Formula & Case & Theory & Remark & Result \\
\hline
As solute at the Σ5(310)[001] STGB in fcc Cu & areal solute density 1/0.81 nm⁻² & r²SCAN & not checked against measurements & free-surface segregation energy, ΔE$_{seg}$^FS, relative to substitutional solute in bulk Cu, with the solute where cleavage leaves it (negative = segregation favored) -1.63 eV \\
Zn substituting for Mo in amorphous Mo$_{2}$C & mean value over the sites sampled & r²SCAN & a learned potential made the glass & Bader charge of Zn 0.08 e; atoms-in-molecules (AIM) volume of Zn 12.3 Å³; magnetic moment of the zinc atom, m(Zn) 0 Bohr magnetons; NN distance around Zn 2.25 angstrom \\
Si-H bond cleavage in Si(SiH$_{3}$)$_{3}$-H (Si cluster model) by aqueous HF & 2 extra explicit H2O, [etchant] = 1 M, associative pathway & ωB97M-V/SMD//B3LYP-D4 & this method missed its lab check & largest free energy barrier at 25 °C measured from the reactants or any preceding minimum 134.1 kJ mol⁻¹; log10 of the Eyring rate constant per bond (s⁻¹) at 25 °C and 1 M etchant -10.7; common logarithm of the per-bond second-order rate constant k$_{2}$ in L mol⁻¹ s⁻¹ (Eyring theory, 25 °C, infinite dilution) -10.7 \\
rearranged form of bare C54-TiSi$_{2}$(001), after adsorbing 23.0 O per nm² & reaction 1/2 O2(g) → O(surface), 1.57 nm² surface cell & rev-vdW-DF2//r²SCAN+rVV10 & not checked against measurements; a rebuilt layer, which a real surface needn't reach & mean energy of reaction for building up this coverage from zero -4.16 eV; incremental reaction energy, averaged from 15.3 per nm² up to this coverage -4.23 eV \\
aqueous cleavage of the Si-O bond of Si(C(CH3)3)(CH3)2-OSiH3 (a cluster model of a silylated oxide or low-k film) by F⁻ & 3 extra explicit H2O, [etchant] = 1 M, associative pathway & r²SCAN-D4/SMD//B3LYP-D4 & this method missed its lab check & relative Gibbs energy of the pre-reactive complex (25 °C, separated reactants as zero) 31.8 kJ mol⁻¹; Gibbs free energy of the first transition state (Si-F bond formation) relative to the separated reactants at 25 °C 100.1 kJ mol⁻¹; relative Gibbs energy of the intermediate adduct (25 °C, separated reactants taken as zero) 97.0 kJ mol⁻¹; relative free energy of TS2 at 25 °C (Si-O cleavage, separated reactants taken as zero) 105.3 kJ mol⁻¹; ΔG of the product complex vs. separated reactants (25 °C) 45.6 kJ mol⁻¹ \\
regular Ge-Ge bond with an added H atom near the nitrided GeO$_{2}$/Ge(001) interface & z = 1.1 Å into Ge, with z = 0 at interface 2 & TASK & one site in one model; the passivant doesn't stay bonded at the defect; the defect moves or rebonds away from this site; its depth differs with its charge; the same calculation in HSE06 missed its lab check & (+1/-1) charge transition level above the Ge VBM 0.25 eV \\
wurtzite ZnO(0001) film sandwiched between N-terminated ZrN(111) electrodes under short-circuit conditions & single-domain film of 8 cation layers, sharp interfaces, rocksalt ZrN electrodes strained to the film lattice & r²SCAN+rVV10 & not checked against measurements; carriers spilled into the film in r2SCAN+rVV10, so barriers and fields reflect a pinned band edge, not the interface & electric field across the film thickness (negative when opposing the polarisation) -8.0 MV/cm \\
an N vacancy near the interface of pseudomorphic Al0.5Ga0.5N on GaN(0001) & 4.2 Å into the GaN from interface 1, the Ga face, (0001), of GaN against Al0.5Ga0.5N, at a site bonded to 4 Ga, Fermi level at the VBM of GaN, against N2 molecules & r²SCAN & one site in one model; not checked against measurements & formation energy for a defect charge of +3 2.01 eV; formation energy for a defect charge of +2 1.94 eV; formation energy for a defect charge of +1 1.83 eV; formation energy for a defect charge of 0 4.26 eV; formation energy for a defect charge of -1 6.85 eV \\